Task: estimate the r2SCAN meta-GGA result for BaLa4Ti4O15 [#158].
Answer: E_f -3.60 eV atom⁻¹

Task: estimate the r2SCAN+U result for CaTiO2 [#187].
Answer: E_f -2.80 eV atom⁻¹

Q: What does r2SCAN+U give for Tl3MoF6 [#14] (remark: the magnetic order is undecided)?
A: The net magnetic moment μ is 0.30 μB/atom.

Q: What does G0W0@r2SCAN, with spin-orbit coupling where it matters, at 300 K give for BaIn2P2 [#166]?
A: The m*_DOS (holes, G0W0) is 0.24 mₑ.

Task: estimate the r2SCAN meta-GGA result for Zn4SeS3 [I-42m].
Answer: calculated density 4.46 g/cm3, decomposition energy (negative if stable) 6 meV/atom and cohesive energy 3.10 eV atom⁻¹

Q: What does HSE06 hybrid DFT give for Bi5Sb3S12 [#146]?
A: The calculated E_g (direct) is 2.40 eV.

Q: What does r2SCAN meta-GGA give for ZrSn2Se4 [#55]?
A: The net magnetic moment μ is 0.00 μB/atom.

Q: What does r2SCAN meta-GGA give for ThAgPO [#129]?
A: The volume is 17.4 Å^3/atom.

Task: estimate the r2SCAN+rVV10 result for LiIn2PTe2 [#119].
Answer: E_f -0.59 eV atom⁻¹

Task: estimate the an independent-particle absorption spectrum (r2SCAN, shifted to HSE06's gap) result for KUS3 [#63].
Answer: calculated optical absorption edge minus bandgap 0.16 eV, 589 nm birefringence 0.761 and refractive index n (λ = 589 nm) 2.86

Q: What does phonons alone in r2SCAN, at 300 K give for Ni2GaAl2 [#156] (spin-orbit: if heavy)?
A: The resistivity due to electron-phonon scattering at 300 K is 5.43 μΩ·cm and the electron mean free path λ at 300 K (r2SCAN, with any SOC correction) is 27.4 nm.

Q: What does DFT (PBEsol) give for the (10-1) surface of Ca5Sm2Rh [P21/m]?
A: The specific surface energy is 0.56 J m-2.